Computed values

Crystal & Space group & Functional & Result \\
\hline
Y3Mg3Au2Al & P-62m & r²SCAN & electric field gradient (EFG) V$_{zz}$ at yttrium nuclei 3.86 ×10²¹ V/m²; electric field gradient asymmetry η at the yttrium nucleus 0.32; electric field gradient (EFG) V$_{zz}$ at magnesium nuclei 0.71 ×10²¹ V/m²; electric field gradient asymmetry η at the magnesium nucleus 0.14; Mg quadrupolar coupling magnitude 3.43 MHz; highest zero-field quadrupole resonance frequency of the Mg nuclei 1.02 MHz \\
CaYTe2 & R-3m & r²SCAN+rVV10 & electric field gradient (EFG) V$_{zz}$ at calcium nuclei -0.01 ×10²¹ V/m²; electric field gradient (EFG) V$_{zz}$ at yttrium nuclei -0.56 ×10²¹ V/m²; electric field gradient asymmetry η at the yttrium nucleus 0.00; electric field gradient (EFG) V$_{zz}$ at tellurium nuclei 0.41 ×10²¹ V/m²; electric field gradient asymmetry η at the tellurium nucleus 0.00 \\
KTl2Sb & Cmcm & r²SCAN+rVV10 & electric field gradient (EFG) V$_{zz}$ at antimony nuclei -18.1 ×10²¹ V/m²; electric field gradient asymmetry η at the antimony nucleus 0.59; Sb quadrupolar coupling magnitude 238 MHz; highest zero-field quadrupole resonance frequency of the Sb nuclei 67.4 MHz \\
Ga$_3$PdLa$_3$ & No. 12 & r²SCAN & electric field gradient (EFG) V$_{zz}$ at palladium nuclei 14.8 ×10²¹ V/m²; electric field gradient asymmetry η at the palladium nucleus 0.03; Pd quadrupolar coupling magnitude 236 MHz; highest zero-field quadrupole resonance frequency of the Pd nuclei 70.8 MHz \\
Rb3K3SnI8 & R-3m & r²SCAN+rVV10 & electric field gradient (EFG) V$_{zz}$ at rubidium nuclei -1.54 ×10²¹ V/m²; electric field gradient asymmetry η at the rubidium nucleus 0.86; Rb quadrupolar coupling magnitude 4.97 MHz; highest zero-field quadrupole resonance frequency of the Rb nuclei 2.77 MHz; electric field gradient (EFG) V$_{zz}$ at potassium nuclei 0.54 ×10²¹ V/m²; electric field gradient asymmetry η at the potassium nucleus 0.53 \\
AlMgCsF$_6$ & No. 74 & r²SCAN & electric field gradient (EFG) V$_{zz}$ at cesium nuclei 0.91 ×10²¹ V/m²; electric field gradient asymmetry η at the cesium nucleus 0.19; Cs quadrupolar coupling magnitude 0.076 MHz; highest zero-field quadrupole resonance frequency of the Cs nuclei 0.016 MHz; electric field gradient (EFG) V$_{zz}$ at magnesium nuclei -1.18 ×10²¹ V/m²; electric field gradient asymmetry η at the magnesium nucleus 0.04 \\
La$_2$NCl$_2$F & No. 72 & r²SCAN & electric field gradient (EFG) V$_{zz}$ at lanthanum nuclei 12.4 ×10²¹ V/m²; electric field gradient asymmetry η at the lanthanum nucleus 0.57; La quadrupolar coupling magnitude 61.7 MHz; highest zero-field quadrupole resonance frequency of the La nuclei 12.8 MHz; electric field gradient (EFG) V$_{zz}$ at nitrogen nuclei 0.66 ×10²¹ V/m²; electric field gradient asymmetry η at the nitrogen nucleus 0.94 \\
SrCuF5 & C2/c & r²SCAN & electric field gradient (EFG) V$_{zz}$ at strontium nuclei 2.11 ×10²¹ V/m²; electric field gradient asymmetry η at the strontium nucleus 0.90; Sr quadrupolar coupling magnitude 15.5 MHz; highest zero-field quadrupole resonance frequency of the Sr nuclei 2.41 MHz; electric field gradient (EFG) V$_{zz}$ at copper nuclei 8.37 ×10²¹ V/m²; electric field gradient asymmetry η at the copper nucleus 0.86 \\
Pd6AgSb & P4/mmm & r²SCAN & electric field gradient (EFG) V$_{zz}$ at silver nuclei -0.62 ×10²¹ V/m²; electric field gradient asymmetry η at the silver nucleus 0.00; electric field gradient (EFG) V$_{zz}$ at antimony nuclei 0.59 ×10²¹ V/m²; electric field gradient asymmetry η at the antimony nucleus 0.00; Sb quadrupolar coupling magnitude 7.79 MHz; highest zero-field quadrupole resonance frequency of the Sb nuclei 2.34 MHz \\
NiZr$_2$Sb$_2$ & No. 194 & r²SCAN & electric field gradient (EFG) V$_{zz}$ at zirconium nuclei -2.70 ×10²¹ V/m²; electric field gradient asymmetry η at the zirconium nucleus 0.00; Zr quadrupolar coupling magnitude 11.5 MHz; highest zero-field quadrupole resonance frequency of the Zr nuclei 3.44 MHz; electric field gradient (EFG) V$_{zz}$ at nickel nuclei -3.92 ×10²¹ V/m²; electric field gradient asymmetry η at the nickel nucleus 0.00 \\
C$_9$H$_{14}$CdKN$_3$O$_{10}$ & No. 2 & r²SCAN+rVV10 & electric field gradient (EFG) V$_{zz}$ at potassium nuclei -2.38 ×10²¹ V/m²; electric field gradient asymmetry η at the potassium nucleus 0.71; K quadrupolar coupling magnitude 3.47 MHz; highest zero-field quadrupole resonance frequency of the K nuclei 1.88 MHz; electric field gradient (EFG) V$_{zz}$ at cadmium nuclei -6.16 ×10²¹ V/m²; electric field gradient asymmetry η at the cadmium nucleus 0.86 \\
Ti$_4$Zr & No. 87 & r²SCAN & electric field gradient (EFG) V$_{zz}$ at zirconium nuclei -0.62 ×10²¹ V/m²; electric field gradient asymmetry η at the zirconium nucleus 0.00; Zr quadrupolar coupling magnitude 2.62 MHz; highest zero-field quadrupole resonance frequency of the Zr nuclei 0.786 MHz; electric field gradient (EFG) V$_{zz}$ at titanium nuclei 1.11 ×10²¹ V/m²; electric field gradient asymmetry η at the titanium nucleus 0.77 \\
Pt$_3$Ni$_4$Ti & No. 139 & r²SCAN & electric field gradient (EFG) V$_{zz}$ at titanium nuclei 1.11 ×10²¹ V/m²; electric field gradient asymmetry η at the titanium nucleus 0.00; Ti quadrupolar coupling magnitude 6.62 MHz; highest zero-field quadrupole resonance frequency of the Ti nuclei 1.42 MHz; electric field gradient (EFG) V$_{zz}$ at nickel nuclei 1.47 ×10²¹ V/m²; electric field gradient asymmetry η at the nickel nucleus 0.66 \\
AlScTe$_3$ & No. 40 & r²SCAN+rVV10 & electric field gradient (EFG) V$_{zz}$ at scandium nuclei -1.06 ×10²¹ V/m²; electric field gradient asymmetry η at the scandium nucleus 0.82; Sc quadrupolar coupling magnitude 5.62 MHz; highest zero-field quadrupole resonance frequency of the Sc nuclei 1.12 MHz; electric field gradient (EFG) V$_{zz}$ at aluminum nuclei -0.67 ×10²¹ V/m²; electric field gradient asymmetry η at the aluminum nucleus 0.51 \\
ScTlSe$_2$ & No. 166 & r²SCAN+rVV10 & electric field gradient (EFG) V$_{zz}$ at selenium nuclei 2.76 ×10²¹ V/m²; electric field gradient asymmetry η at the selenium nucleus 0.00 \\
Zn$_3$Ir$_2$MgGe$_2$ & No. 156 & r²SCAN & electric field gradient (EFG) V$_{zz}$ at magnesium nuclei -0.79 ×10²¹ V/m²; electric field gradient asymmetry η at the magnesium nucleus 0.00; Mg quadrupolar coupling magnitude 3.80 MHz; highest zero-field quadrupole resonance frequency of the Mg nuclei 1.14 MHz \\